| formula | system | theory | remark | result |
|---|---|---|---|---|
| Zn atom inserted into amorphous SiO$_{2}$ | charge q = +1, E$_{F}$ − E$_{VBM}$ = E$_{g}$/2, mean of the per-cell minimum-energy sites | PBEsol on r2SCAN geometries | not checked against measurements; a learned potential made the glass | formation energy with μ_Zn = E(bulk Zn) 2.34 eV; dissolution energy with respect to a free Zn atom 0.76 eV |
| c-In$_{2}$O$_{3}$ | tin–vacancy complex (Sn$_\text{In}$–V$_\text{In}$), charge -1, spin 1/2, on the In site with 6 O at a mean 2.18 Å and the In site with 6 O at a mean 2.19 Å, about C1 symmetry, nucleus: In with 6 O at 2.16 to 2.20 Å, 2.2 Å from the atom with the most spin | DD-PBE0 on HSE06 geometries | this charge is never the stable one; the isotropic part lacks core polarization | ¹¹⁵In isotropic hyperfine constant -158 MHz; anisotropic ¹¹⁵In hyperfine interaction constant b (A∥ = a + 2b) -0.67 MHz |
| RhF$_{6}$* + Si* -> RhF$_{5}$* + SiF* on Rh (111) | - | RPBE//rev-vdW-DF2 | - | activation energy relative to the separately adsorbed reactants 0.11 eV |
| aqueous cleavage of the Sn-O bond of Sn(OH)3-OSn(OH)2CH3 (a cluster model of a tin-oxo resist) by HF2⁻ | 3 further explicit waters, etchant at 1 mol/L, a second alternative to the lowest path found, a path on which the metal first binds the new group | PBE0-D3(BJ)/SMD//B3LYP-D4 | this method missed its lab check; the metal has fewer neighbors than in many solids, so may react far more easily than its film; the metal may hold too few waters; ωB97M-V's barriers on metals are below measured ones; forms with a further bridge, which can be much lower, were left out | ΔG‡ at 25 °C (maximum rise in G from the reactants or any prior minimum) 52.8 kJ mol⁻¹ |
| calcium-doped Hf$_{0.5}$Zr$_{0.5}$O$_{2}$, monoclinic P21/c polymorph, 3.12% cation-site substitution, 1.56% of O sites vacant as compensation | lattice-matched to the polar phase's (111) plane under 0% biaxial strain, own minimum-energy orientation, cation disorder from a single Zr$_{16}$Hf$_{15}$CaO$_{63}$ SQS | r2SCAN+rVV10 | the monoclinic phase is strongly distorted | effective coordination number of Ca 5.8; average bond length of Ca 2.296 Å; effective coordination number of Hf 6.2; average bond length of Hf 2.111 Å; effective coordination number of Zr 6.2; average bond length of Zr 2.129 Å |
| amorphous In-Ga-Zn-O (In:Ga:Zn = 2:3:1) | Ga atom (bonded to 6 O; to 5 O without the defect; 2.44 Å from the defect) at interstitial H (charge -1; as a hydroxyl; nearest metals Ga at 2.3 Å, Ga at 2.4 Å, Ga at 2.5 Å, In at 2.5 Å and In at 2.8 Å) | LAK on r2SCAN geometries | such values missed their lab check; a learned potential made the glass; it may ionize in a larger cell; metals trap two of the electrons, and in HSE06 such forms are almost never as stable as charge +1 | ⁷¹Ga NMR quadrupolar coupling parameter C_Q 12.8 MHz |
| a-Al$_{2}$O$_{3}$ functionalized with OH at 7.2 groups/nm² | W atom (bonded to O and 4 Cl, and to O of the surface) of intact adsorbed WOCl4, surface concentration Γ = 0.90 nm⁻² | HSE06 ΔSCF on r2SCAN+rVV10 geometries | its lab check passed, but had no case like this; one small patch, and a learned potential made the glass; the surface is metastable, as it has a lower form; its calibration, in a metal, may not carry over; a bond of the surface opens; less sure, as electrons probably drifted into a level that the hole pulls down; functionals disagree widely; less sure for a transition metal in a compound | W 4f7/2 binding energy (referenced to the vacuum level of the adsorbate-free surface, calibrated to one measured line) 41.64 eV |
| transfer of one chlorine atom from adsorbed Al(acac)Cl$_{2}$ to the Al/Co-terminated CoAl(110) surface to form adsorbed Al(acac)Cl | acac: acetylacetonate | harmonic transition-state theory on optB88-vdW//rev-vdW-DF2 | the same calculation in rev-vdW-DF2 missed its lab check on barriers; the saddle has no imaginary mode on a rigid slab | log10 of the rate constant of the forward reaction in s⁻¹ at 200 °C 9.3; log10 of the rate constant of the forward reaction in s⁻¹ at 300 °C 9.8; log10 of the rate constant of the forward reaction in s⁻¹ at 400 °C 10.1; log10 of the probability of reaction per surface impingement from the gas at 300 °C 0.0 |
| H$_{2}$O* → OH* + H* on Ir(111) | - | rev-vdW-DF2 | - | O-H separation at the saddle point for the dissociating bond 1.48 Å; imaginary frequency of the transition state (magnitude, rigid slab) 926 cm⁻¹; q$_{ads}$(TS), net Bader charge -0.19 e; ZPE difference between transition state and initial state -0.18 eV |
| e + SiCl$_{2}$I$_{2}$ → I + SiCl$_{2}$I+ + 2e (dissociative ionization, gas phase) | - | CCSD(T)//ωB97X-D3(BJ) | not checked against measurements | 0 K thermochemical threshold energy 10.52 eV |
| monoclinic ZrO$_{2}$ | zirconium-site rhenium, overall spin moment 0 μB when the defect charge is -3, 1 μB when it is -4, metastable arrangement when it is -3 | r2SCAN | one charge is never the lowest (negative U); a lower electronic state was found | configuration coordinate displacement ΔQ for the -3/-4 transition 2.40 amu^½ Å; maximum displacement of any atom between the q = -3 and q = -4 geometries 0.17 Å |
| Ge | carbon–hydrogen complex (C$_\text{Ge}$–H$_\text{i}$), at the measured lattice, charge -1, C3v symmetry, local vibrational mode: the highest of 4, mainly a stretch of C-H | r2SCAN | - | v = 0 → 1 transition wavenumber in this mode's one-dimensional anharmonic potential 2761 cm⁻¹; anharmonic first-overtone frequency 5367 cm⁻¹; anharmonic fundamental frequency with H replaced by D 2054 cm⁻¹; ν(H)/ν(D) (anharmonic) 1.344; (ν$_{anh}$ − ν$_{harm}$)/ν$_{harm}$ -5.2 % |
| amorphous In-Ga-Zn-O (In:Ga:Zn = 4:2:3) | O atom (bonded to 2 In and 1 Zn; 3.22 Å from the defect) at an O vacancy (charge 0; the missing O was bonded to 1 In, 1 Ga and 1 Zn; nearest metals In at 1.4 Å, Zn at 1.9 Å, Zn at 2.7 Å, Ga at 3.1 Å and In at 3.4 Å) | r2SCAN | not checked against measurements; a learned potential made the glass; with the core hole its sign may differ | O 1s binding energy shift in the initial-state approximation, relative to the O mean in the pristine film -0.61 eV; initial-state contribution to the O 1s binding energy shift, referenced to the same atom with no defect present -0.43 eV |
| Sr-Sn co-doped wurtzite GaN with 25% Sr and 25% Sn on the cation sites | cell relaxed to zero stress, single Ga$_{24}$Sr$_{12}$Sn$_{12}$N$_{48}$ SQS, lowest-energy polarization inversion path found with no imposed uniformity, 48 f.u. | LDA | not checked against measurements; a structure has almost no gap, so the k-mesh may be too coarse | polarization switching barrier 47.0 meV per formula unit |
| Ru(0001) (clean surface) | C atom (bonded to 2 H and 2 C) of intact adsorbed (2,4-dimethylpentadienyl)(ethylcyclopentadienyl)ruthenium, surface concentration Γ = 0.99 nm⁻² | RPBE ΔSCF on r2SCAN+rVV10 geometries | its lab check passed, but had no case like this; partly dissociated, with a bond stretched by over 18%; the hole is probably overscreened in this small cell; a charge-transfer final state, so the main line may lie higher | C 1s binding energy (referenced to the Fermi level, calibrated to one measured line) 285.38 eV |
| amorphous Si3N4 with 4.3 NH2 and 4.3 NH per nm² | surface Si atom (bonded to 3 N, and to N of the adsorbate; 1.3 Å below the adsorbate-free surface's top heavy atom) beside intact adsorbed ZrCp(NMe2)3, coverage 0.86 per nm² | HSE06 ΔSCF on r2SCAN+rVV10 geometries | its lab check passed, but had no case like this; one small patch, and a learned potential made the glass; the surface is metastable, as it has a lower form; partly dissociated, with a bond stretched by over 18%; a bond of the surface opens | Si 2p3/2 binding energy (referenced to the vacuum level of the adsorbate-free surface, calibrated to one measured line) 106.10 eV; Si 2p3/2 core-level shift with respect to the substrate line 0.83 eV |